First-principles data

Q: What does r²SCAN, from the optical spectrum give for Sr2VMoO6 (Fm-3m)?
A: The plasma energy of the free electrons is 2.15 eV.